DFT results

Crystal; Space group; Functional; r2SCAN band gap before spin-orbit correction [eV]
Ag₃TlNa₂Br₆; C2/m; r2SCAN; 2.52
PbAuF4; P-1; r2SCAN; 1.58